DFT results

At the r2SCAN meta-GGA level, a Ga atom (bonded to 5 O; 2.66 Å from the defect) at interstitial H (charge -1; as a hydroxyl; nearest metals Ga at 2.3 Å, Ga at 2.5 Å, Ga at 2.7 Å, Ga at 2.8 Å and Ga at 3.0 Å) in amorphous Ga2O3 (remark: not checked against measurements; a learned potential made the glass; metals trap two of the electrons; includes a lasting rearrangement of the glass; without the cell's charged background, about 0.2 eV higher per unit of positive charge; with the core hole its sign may differ) shows an initial-state Ga 1s core-level shift (CLS) from the mean Ga binding energy in the defect-free film of -0.58 eV and a ΔE<sub>B</sub>(Ga 1s, initial state) with respect to the same site in the defect-free cell of 0.06 eV.
According to r2SCAN meta-GGA, a Ga atom (bonded to 4 O; 3.25 Å from the defect) at an O vacancy (charge +2; the missing O was bonded to 1 In and 3 Zn; nearest metals Zn at 1.9 Å, Zn at 2.4 Å, Zn at 2.4 Å, In at 2.6 Å and Zn at 3.1 Å) in amorphous phase of In-Ga-Zn-O with 2:1:2 cation stoichiometry (remark: not checked against measurements; a learned potential made the glass; without the cell's charged background, about 0.2 eV higher per unit of positive charge; with the core hole its sign may differ) has an initial-state Ga 1s core-level shift (CLS) from the mean Ga binding energy in the defect-free film of -0.40 eV and a ΔE<sub>B</sub>(Ga 1s, initial state) with respect to the same site in the defect-free cell of -0.20 eV.
At the r2SCAN meta-GGA level, a Ga atom (bonded to 5 O; 3.92 Å from the defect) at an O vacancy (charge +2; the missing O was bonded to 1 In and 2 Ga; nearest metals Ga at 2.1 Å, Ga at 2.4 Å, In at 2.5 Å, Ga at 3.6 Å and Ga at 3.6 Å) in amorphous In-Ga-O with In:Ga = 1:5 (remark: not checked against measurements; a learned potential made the glass; includes a lasting rearrangement of the glass; without the cell's charged background, about 0.2 eV higher per unit of positive charge; with the core hole its sign may differ) shows an initial-state Ga 1s core-level shift (CLS) from the mean Ga binding energy in the defect-free film of -0.30 eV and a ΔE<sub>B</sub>(Ga 1s, initial state) with respect to the same site in the defect-free cell of -0.32 eV.
At the r2SCAN meta-GGA level, a Ga atom (bonded to 4 O; 3.59 Å from the defect) at an O vacancy (charge 0; the missing O was bonded to 2 Ga and 1 Zn; nearest metals Ga at 1.4 Å, Ga at 1.6 Å, Zn at 2.3 Å, Ga at 2.8 Å and Ga at 3.2 Å) in amorphous Ga-Zn-O with Ga:Zn = 5:1 (remark: not checked against measurements; a learned potential made the glass; with the core hole its sign may differ) shows an initial-state Ga 1s core-level shift (CLS) from the mean Ga binding energy in the defect-free film of -0.16 eV and a ΔE<sub>B</sub>(Ga 1s, initial state) with respect to the same site in the defect-free cell of -0.14 eV.
According to r2SCAN meta-GGA, a Ga atom (bonded to 4 O; 3.59 Å from the defect) at an O vacancy (charge 0; the missing O was bonded to 2 Ga and 1 Zn; nearest metals Ga at 1.5 Å, Ga at 1.6 Å, Zn at 3.3 Å, Ga at 3.3 Å and Ga at 3.5 Å) in amorphous Ga-Zn-O with Ga:Zn = 2:1 (remark: not checked against measurements; a learned potential made the glass; with the core hole its sign may differ) has an initial-state Ga 1s core-level shift (CLS) from the mean Ga binding energy in the defect-free film of 0.10 eV and a ΔE<sub>B</sub>(Ga 1s, initial state) with respect to the same site in the defect-free cell of 0.15 eV.
At the r2SCAN meta-GGA level, a Ga atom (neighbours O at 1.81, 1.83 and 1.88 Å; H at 1.56 Å; nearest metal Ga at 2.78 Å; 1.56 Å from the defect) at interstitial H (charge -1; as H on metal; nearest metals Ga at 1.6 Å, Ga at 2.3 Å, Ga at 2.5 Å, Ga at 2.7 Å and Ga at 3.0 Å) in amorphous phase of In-Ga-Zn-O with 2:3:1 cation stoichiometry (remark: not checked against measurements; a learned potential made the glass; usually not the lowest form at this charge; without the cell's charged background, about 0.2 eV higher per unit of positive charge; with the core hole its sign may differ) shows an initial-state Ga 1s core-level shift (CLS) from the mean Ga binding energy in the defect-free film of -0.33 eV and a ΔE<sub>B</sub>(Ga 1s, initial state) with respect to the same site in the defect-free cell of -0.62 eV.
At the r2SCAN meta-GGA level, a Ga atom (bonded to 5 O; 3.52 Å from the defect) at interstitial H (charge +1; as a hydroxyl; nearest metals Ga at 2.3 Å, In at 2.6 Å, In at 2.6 Å, Ga at 2.7 Å and Ga at 2.7 Å) in amorphous In-Ga oxide (In:Ga = 1:2) (remark: not checked against measurements; a learned potential made the glass; without the cell's charged background, about 0.2 eV higher per unit of positive charge; with the core hole its sign may differ) shows an initial-state Ga 1s core-level shift (CLS) from the mean Ga binding energy in the defect-free film of 0.45 eV and a ΔE<sub>B</sub>(Ga 1s, initial state) with respect to the same site in the defect-free cell of 0.26 eV.
At the r2SCAN meta-GGA level, a Ga atom (bonded to 4 O; 3.30 Å from the defect) at interstitial H (charge -1; as H on metal; nearest metals Ga at 1.5 Å, In at 2.3 Å, Ga at 3.2 Å, In at 3.3 Å and Ga at 3.3 Å) in amorphous In-Ga-O with In:Ga = 1:1 (remark: not checked against measurements; a learned potential made the glass; usually not the lowest form at this charge; without the cell's charged background, about 0.2 eV higher per unit of positive charge; with the core hole its sign may differ) shows an initial-state Ga 1s core-level shift (CLS) from the mean Ga binding energy in the defect-free film of -0.09 eV and a ΔE<sub>B</sub>(Ga 1s, initial state) with respect to the same site in the defect-free cell of 0.03 eV.